[DFT-PBEsol] Si7C3 [Cm], Sb substituting for Si (site 4 of 7), 1 in 21: D(E) averaged from about 0.4 eV below to about 0.4 eV above EF = 0.146 states/eV per atom
[DFT-PBEsol] AgHgF6 [P-1]: D(E) averaged from about 0.4 eV below to about 0.4 eV above EF = 0.254 states/eV per atom
[DFT-HSE06] Ag5In3 [P3m1], neutral Ag vacancy (site 1 of 5), 32-atom cell: D(E) averaged from about 0.4 eV below to about 0.4 eV above EF = 0.289 states/eV per atom
[DFT-r2SCAN] Sc4C2Bi [R-3m], Cd(Bi) defect, site fraction 1/4: D(E) averaged from about 0.4 eV below to about 0.4 eV above EF = 0.585 states/eV per atom
[DFT-r2SCAN] Sc8CN3S3 [R-3m], neutral S-on-C antisite, 60-atom cell: D(E) averaged from about 0.4 eV below to about 0.4 eV above EF = 0.342 states/eV per atom
[DFT-r2SCAN] Ga4Au3Sr2Sb [C222], In(Ga) defect (site 1 of 3), site fraction 1/12: D(E) averaged from about 0.4 eV below to about 0.4 eV above EF = 0.362 states/eV per atom
[DFT (LDA)] WNb2Hf2C5 [R3m]: D(E) averaged from about 0.4 eV below to about 0.4 eV above EF = 0.289 states/eV per atom
[DFT-PBEsol] GaMg [P-6m2], Ge(Ga) defect, site fraction 1/18 (remark: doubtful): D(E) averaged from about 0.4 eV below to about 0.4 eV above EF = 0.354 states/eV per atom
[DFT-r2SCAN] Sn6GeSi3 [R3m], neutral Si vacancy (next to 3 Si and 1 Sn), 30-atom cell: D(E) averaged from about 0.4 eV below to about 0.4 eV above EF = 0.236 states/eV per atom
[DFT (LDA)] Ni5Pd2 [R-3m]: D(E) averaged from about 0.4 eV below to about 0.4 eV above EF = 1.600 states/eV per atom, spin polarisation of the electronic states near the Fermi level = -55.03 %, highest spin magnetic moment among all atomic sites = 0.677 μ_B
[BLYP] CrB-type MnB: D(E) averaged from about 0.4 eV below to about 0.4 eV above EF = 0.616 states/eV per atom, spin polarisation of the electronic states near the Fermi level = 21.98 %, highest spin magnetic moment among all atomic sites = 1.845 μ_B
[DFT-HSE06] Y2Pd3ZnSi4 [P-4m2], Cu substituting for Pd (5-fold site), 1 in 12: D(E) averaged from about 0.4 eV below to about 0.4 eV above EF = 0.275 states/eV per atom
[DFT-r2SCAN] FeSc5 [P-1]: D(E) averaged from about 0.4 eV below to about 0.4 eV above EF = 1.040 states/eV per atom, G_Hill = 36.28 GPa, VRH Young's modulus = 91.57 GPa, Poisson's ratio from the Hill-averaged bulk and shear moduli = 0.262, speed of sound (longitudinal, polycrystalline) = 5.597 km/s, isotropic aggregate VS = 3.178 km/s
[rVV10] MoTiSeTe3 [C2/m]: D(E) averaged from about 0.4 eV below to about 0.4 eV above EF = 0.713 states/eV per atom
[DFT-PBEsol] Pt6Ge3Si [C2/m], Au substituting for Pt (next to 3 Ge, 5 Pt and 2 Si), 1 in 18: D(E) averaged from about 0.4 eV below to about 0.4 eV above EF = 0.340 states/eV per atom
[DFT (LDA)] SnIn5Ag3 [Cm], Vac(Ag) (q = 0) defect (next to 2 Ag, 6 In and 2 Sn), 27-site supercell: D(E) averaged from about 0.4 eV below to about 0.4 eV above EF = 0.414 states/eV per atom
[N12] Sc4BBi2 [I4/mmm], Sn substituting for Bi, 1 in 10: D(E) averaged from about 0.4 eV below to about 0.4 eV above EF = 0.598 states/eV per atom
[DFT-r2SCAN] Cu4Co7Ru3 [P3m1], Pd(Cu) defect (next to 3 Co, 6 Cu and 3 Ru), 25% Pd doping: D(E) averaged from about 0.4 eV below to about 0.4 eV above EF = 0.810 states/eV per atom, spin polarisation of the electronic states near the Fermi level = -31.74 %, total spin magnetic moment of the cell = 13.45 μ_B, highest spin magnetic moment among all atomic sites = 2.006 μ_B
[DFT-r2SCAN] Ca4Ag2CN [Amm2]: D(E) averaged from about 0.4 eV below to about 0.4 eV above EF = 0.361 states/eV per atom, mixing energy relative to Ca2AgN and Ca2AgC in the Cmcm structure = 2.327 meV per atom
[DFT-r2SCAN] Fe6MgCaO10 [Amm2]: D(E) averaged from about 0.4 eV below to about 0.4 eV above EF = 0.294 states/eV per atom, spin polarisation of the electronic states near the Fermi level = -98.96 %, highest spin magnetic moment among all atomic sites = 4.010 μ_B
[r2SCAN+D3(BJ)] Ga2Hf5C3 [C2/m]: D(E) averaged from about 0.4 eV below to about 0.4 eV above EF = 0.250 states/eV per atom
[DFT-PBEsol] CuAl2O4 [I41/amd]: D(E) averaged from about 0.4 eV below to about 0.4 eV above EF = 0.485 states/eV per atom, spin polarisation of the electronic states near the Fermi level = -70.14 %, highest spin magnetic moment among all atomic sites = 0.632 μ_B
[DFT-r2SCAN] In2PdHf6 [P-62m], H(i) (q = 0) defect, 27-site supercell: D(E) averaged from about 0.4 eV below to about 0.4 eV above EF = 0.793 states/eV per atom
[DFT-r2SCAN] Sn2NbS6, Al(Sn) defect in a sheet, site fraction 1/8: D(E) averaged from about 0.4 eV below to about 0.4 eV above EF = 0.218 states/eV per atom